DFT results

PBE+D3 run on trigonal selenium (P3_221), Sb_Se center, with 11.1% antimony finished: theoretical ε(lowest unoccupied) − ε(highest occupied) = 0.000 eV
HSE06+D3(BJ) run on BiSbSe2Te, Si_Sb center in a sheet, 1 in every 7 substituted finished: theoretical ε(lowest unoccupied) − ε(highest occupied) = 0.554 eV, net spin magnetic moment per cell = 1 Bohr magnetons, largest on-site spin moment = 0.170 Bohr magnetons
HSEsol run on Bi5SbSe3Te3 (P3m1) (remark: doubtful: the step to a band edge, which was taken from another method's bands, may not hold here) finished: theoretical ε(lowest unoccupied) − ε(highest occupied) = 0.000 eV
vdW-DF-cx run on InGa5P6 (P1), N substituting for P (site 5 of 6), 1 in 12 finished: theoretical ε(lowest unoccupied) − ε(highest occupied) = 0.055 eV
DFT-LDA run on CdHg4Te5 (Cm) finished: theoretical ε(lowest unoccupied) − ε(highest occupied) = 0.000 eV
GGA-PBEsol run on SiGe (P3m1), Ge_Si^0 center (site 3 of 4), 32-atom supercell finished: theoretical ε(lowest unoccupied) − ε(highest occupied) = 0.164 eV
HSE06 hybrid DFT run on In3As2Sb (P3m1) finished: theoretical ε(lowest unoccupied) − ε(highest occupied) = 0.127 eV
DFT-LDA run on MnHgSe2 (Cm), Cu_Mn center, 1 in every 8 substituted (remark: doubtful: the moment doesn't fit the electron count, so bands are partly filled on this k-mesh) finished: theoretical ε(lowest unoccupied) − ε(highest occupied) = 0.000 eV
PBE+D3(BJ) run on β-indium monoselenide (P6_3/mmc), Va_Se^0 center, 32-atom supercell finished: theoretical ε(lowest unoccupied) − ε(highest occupied) = 0.385 eV
optB88-vdW run on PtPdSe3S (P21), neutral S vacancy, 24-atom cell finished: theoretical ε(lowest unoccupied) − ε(highest occupied) = 0.111 eV
HSE06 hybrid DFT run on InGaAl8As10 (P1), Va_As^0 center (site 8 of 10), 40-atom supercell finished: theoretical ε(lowest unoccupied) − ε(highest occupied) = 0.000 eV
HSE06 hybrid DFT run on indium monosulfide, Sb_S center in a sheet, with 12.5% antimony (remark: doubtful: the step to a band edge, which was taken from another method's bands, may not hold here) finished: theoretical ε(lowest unoccupied) − ε(highest occupied) = 0.019 eV
HSE03 run on Na6S2O8FCl (Fm-3m), Pb substituting for Na, 1 in 12 finished: theoretical ε(lowest unoccupied) − ε(highest occupied) = 0.000 eV
AM05 run on inverse perovskite Ca3PbO, Cl_O center, 1 in every 7 substituted finished: theoretical ε(lowest unoccupied) − ε(highest occupied) = 0.000 eV
rSCAN run on In2Ga3AlSb6 (P3m1) finished: theoretical ε(lowest unoccupied) − ε(highest occupied) = 0.031 eV
GGA-PBE run on B2NP (P3m1), P_B^0 center (4-fold site), 36-atom supercell finished: theoretical ε(lowest unoccupied) − ε(highest occupied) = 0.000 eV